DFT results

At the HSE06 on r2SCAN geometries level, an O atom (bonded to 1 Ga and 2 Zn; 3.60 Å from the defect) at an O vacancy holding one H (charge -1; as H on metal; the missing O was bonded to 2 In and 2 Zn; nearest metals In at 1.5 Å, In at 2.1 Å, Zn at 2.5 Å, Zn at 2.6 Å and Ga at 3.9 Å) in amorphous InGaZnO4 of low density (5.24 g/cm³) (remark: such values missed their lab check; a learned potential made the glass; metals trap two of the electrons, and in HSE06 such forms are almost never as stable as charge +1) shows a quadrupole coupling C_Q of ¹⁷O of 5.17 MHz.
At the DFT-HSE06 level, an O vacancy in amorphous In2O3 (180-atom sample no. 7) (remark: a learned potential made the glass; not checked against measurements; the RPA puts such levels lower in energy) shows a transition level below conduction band (+2/0, between each charge's most stable site) of -0.40 eV.
At the transition-state theory on rev-vdW-DF2//r2SCAN+rVV10 level, the reaction HfCl4 → HfCl3* + Cl* at a full inhibitor layer of acetic acid (bound by AcOH → C2H3O* + O* + ½ H2; 3.9 per nm²) on Mo(110) (clean surface) (cell footprint 1.54 nm², gas pressure set to 10 Pa) (remark: not checked against measurements; an upper limit; with estimated vibrations) shows a log10 of the net rate per site in s⁻¹, ignoring competing reactions (150 °C) of 4.2, a log10 of the net rate per site in s⁻¹, ignoring competing reactions (250 °C) of 4.1 and a log10 of the net rate per site in s⁻¹, ignoring competing reactions (350 °C) of 2.2.
At the RPBE on rescaled r2SCAN geometries level, one argon atom captured by a single vacancy in Cu (copper) (Fm-3m, cubic) (remark: not checked against measurements; the small cell strains the interstitial, raising its energy) shows a log10 of the vacancies per host atom needed to trap half of the Ar (100 °C) of -47.7, a log10 of the vacancies per host atom needed to trap half of the Ar (400 °C) of -26.0 and a log10 of the vacancies per host atom needed to trap half of the Ar (800 °C) of -15.9.
At the rev-vdW-DF2 level, the conversion of Ta(NH2)F* to Ta(HF)(NH)* on N-terminated ε-TaN(10-11) (remark: this method missed its lab check) shows an activation barrier from the adsorbed reactant of 2.51 eV.
At the r2SCAN + T-matrix and Boltzmann transport level, Be on the Si site in beta-silicon nitride (direction-averaged, q = -2, n_def = 1e20 cm⁻³, carrier-phonon scattering not included) (remark: this method missed its lab check on dopants that give free carriers; the defect's scattering is probably a little low; the change in the bonds probably reaches beyond the atoms calculated; this method makes the pure crystal's conductivity far too high) shows an added thermal resistivity at 300 K of 1.3 m K/kW.
At the DFT-r2SCAN level, a Ga atom (bonded to 4 O; 3.86 Å from the defect) at an O vacancy holding two H (charge +2; as one H on metal and a hydroxyl; the missing O was bonded to 1 In, 1 Ga and 1 Zn; nearest metals Ga at 2.1 Å, Zn at 2.5 Å, In at 2.7 Å, Zn at 3.3 Å and Ga at 3.5 Å) in amorphous mixed oxide of indium, gallium and zinc in the atomic proportions 1:3:6 (remark: such values missed their lab check; a learned potential made the glass) shows a quadrupole coupling C_Q of ⁷¹Ga of -18.4 MHz and a field-gradient asymmetry η of 0.46.
According to HSE06 on r2SCAN geometries, Mg_Ga at the ISF on the (111) plane in GaN (gallium nitride) (F-43m, cubic) (defect charge of -1) (remark: not checked against measurements) has a segregation energy (on the site nearest the fault plane, negative if bound, from the side of the polar fault on which the guest's energy is lower) of 0.049 eV and a segregation energy (on the lowest site near the fault, negative if bound, from the side of the polar fault on which the guest's energy is lower) of -0.014 eV.
At the DD-PBE0 on HSE06 geometries level, substitutional Au neighboring substitutional N in Si (silicon) (charge -1, spin 1/2, about Cs symmetry, nucleus: Si with 4 Si at 2.36 Å, 5.87 Å from the atom with the most spin, mean of 2 alike) shows a net spin on the atom (in its Voronoi cell) of 0.015 electrons.
According to PBEsol ΔSCF on r2SCAN geometries, a Ta atom (bonded to 4 N at 2.14 to 2.27 Å; 0.3 Å outside the electrode's outer plane) in a stack of amorphous HfO2 capacitor with TaN(001) electrodes (remark: atoms' shifts narrowly missed their lab check; one small model of the interface) has a difference of the Ta 4f binding energy from that of gaseous TaF5 (the solid's counted from the Fermi level, and the gas's from the vacuum level) of -11.80 eV, a core-level Ta 4f binding-energy shift (relative to the mean line inside the electrode) of -0.46 eV, an initial-state part of the Ta 4f shift (relative to the mean line inside the electrode) of -0.48 eV and a final-state (screening) part of the Ta 4f shift (relative to the mean line inside the electrode) of 0.02 eV.
According to DFT-r2SCAN, an In atom (bonded to 6 O; 3.80 Å from the defect) at an O vacancy (charge 0; the missing O was bonded to 1 In and 2 Ga; nearest metals Ga at 1.4 Å, Ga at 2.0 Å, In at 2.1 Å, Ga at 3.4 Å and Ga at 3.4 Å) in amorphous indium-gallium oxide (1:2 In:Ga) (remark: not checked against measurements; a learned potential made the glass; with the core hole its sign may differ) has an initial-state In 1s binding-energy shift (relative to its element's mean in the defect-free film) of -0.22 eV and an initial-state In 1s binding-energy shift (relative to the same atom without the defect) of -0.03 eV.
At the DFT-PBEsol level, Zn(i) diffusion in HfZrO4 (HZO) (Pc, monoclinic) (an ordered alloy, path: the lowest for long-range travel along one line, charge 0) (remark: not checked against measurements) shows a migration barrier of 1.69 eV.
At the ωB97M-V//ωB97X-D3(BJ) level, the gas-phase dissociation Si(OMe)3(OiPr) → Si(OMe)2(OiPr) + OCH3 (remark: not checked against measurements) shows a bond dissociation energy at 0 K of 5.36 eV.
At the DFT-r2SCAN level, an In atom (neighbours O at 2.10, 2.13, 2.17, 2.17, 2.48 and 2.50 Å; nearest metal Zn at 3.10 Å; 4.75 Å from the defect) at an O vacancy (charge +1; the missing O was bonded to 2 In and 1 Zn; nearest metals Zn at 1.7 Å, In at 2.1 Å, In at 2.1 Å, Zn at 2.9 Å and Zn at 3.2 Å) in amorphous indium-zinc oxide (1:2 In:Zn) (remark: a learned potential made the glass; this form is never the stable one in HSE06) shows a net s spin on the atom (in its PAW sphere) of 0.003 electrons, a net p spin on the atom (in its PAW sphere) of 0.002 electrons and a net d spin on the atom (in its PAW sphere) of 0.000 electrons.
According to RPBE, complex of one Sc atom on an Al site and one Al vacancy in Al2Sc (Fd-3m, cubic) (remark: the same calculation in r2SCAN missed its lab check on diffusion in compounds) has an effective formation energy (stoichiometric crystal at 300 °C) of 2.40 eV.
At the harmonic transition-state theory on rev-vdW-DF2 level, the elementary step Co(CO)3(NO)* + * → Co(CO)2(NO)* + CO* on Si-terminated CoSi2(111) (remark: this method missed its lab check on barriers; the saddle is mainly another motion than the bond's breaking; a reactant or product has no intact minimum) shows a log10 of the forward rate constant in s⁻¹ (200 °C) of 6.0, a log10 of the forward rate constant in s⁻¹ (300 °C) of 7.1, a log10 of the forward rate constant in s⁻¹ (400 °C) of 7.8 and a log10 of the reaction probability per collision from the gas (300 °C) of -6.6.
At the RPBE on rescaled r2SCAN geometries level, one hydrogen atom captured by a single vacancy in Ta (tantalum) (Im-3m, cubic) (remark: not checked against measurements) shows a log10 of the vacancies per host atom needed to trap half of the H (100 °C) of -5.2, a log10 of the vacancies per host atom needed to trap half of the H (400 °C) of -3.1 and a log10 of the vacancies per host atom needed to trap half of the H (800 °C) of -2.2.
At the B2GP-PLYP-D3(BJ)//ωB97X-D3(BJ) level, the gas-phase dissociative ionization e⁻ + ZnEt(SiMe3) → ZnEt⁺ + SiMe3 + 2 e⁻ (remark: not checked against measurements) shows a thermochemical threshold energy at 0 K of 9.72 eV.
According to r2SCAN+rVV10//rev-vdW-DF2, Cu(CH3CH(CH2)CH3) adsorbed on Al-terminated θ-CuAl2(001) (remark: the same calculation in rev-vdW-DF2 missed its lab check) has a formation energy (against Cu(s), CH4(g) and H2(g)) of 2.83 eV.
At the rev-vdW-DF2//r2SCAN+rVV10 level, AlCl3 adsorbed on fluorinated rutile SnO2(110), with 4.7 terminal F and 4.7 bridging F per nm² (coverage 0.78 per nm², reacted: split into AlFCl2 (with F from the surface, on F) and Cl (on Sn), 1 Al-Cl bond opened) (remark: not checked against measurements; depends on the slab's thickness; counts from the monomer, though the vapour can be largely dimers; other products may be lower) shows a reactive adsorption energy from the gas (negative if exothermic) of -1.64 eV.
According to r2SCAN+rVV10//rev-vdW-DF2, the reaction Ir(acac)* + O* → Ir* + CH3C(O)2CHC(CH3)O* on Ir(111) (acac: acetylacetonate) (remark: this method puts whole depositions too far uphill) has a reaction energy (each species adsorbed separately) of 0.72 eV.
At the LAK level, SnP (I4mm) (r2SCAN structure) shows a mean Fermi velocity of 14.3 ×10⁵ m/s.
At the binary-encounter-Bethe (BEB) theory on Hartree-Fock orbitals with an ωB97M-V threshold level, gaseous LuS (name: lutetium monosulfide) (remark: not checked against measurements; Hartree-Fock's electronic state may differ from DFT's) shows an electron-impact ionization rate coefficient (Maxwellian electrons, kT = 2 eV) of 1.6e-15 m³/s, an electron-impact ionization rate coefficient (Maxwellian electrons, kT = 3 eV) of 8e-15 m³/s, an electron-impact ionization rate coefficient (Maxwellian electrons, kT = 5 eV) of 3.3e-14 m³/s and an electron-impact ionization rate coefficient (Maxwellian electrons, kT = 10 eV) of 1.1e-13 m³/s.
At the PBEsol ΔSCF on r2SCAN+rVV10 geometries level, a C atom (in C6H16NSi; bonded to 3 H and Si; one of 2 alike) of the adsorbed product of the step O-H* + SiMe3(NEt2) → O-SiMe2(NEt2)* + CH4 on hydroxylated α-cristobalite SiO2(101) (single silanols, 4.9 OH/nm²) (surface coverage 0.61 nm⁻²) (remark: not checked against measurements; the product may have lower forms) shows a core-level C 1s binding-energy shift (relative to C bonded to 3 H and Si in gaseous SiMe3(NEt2)) of 0.39 eV.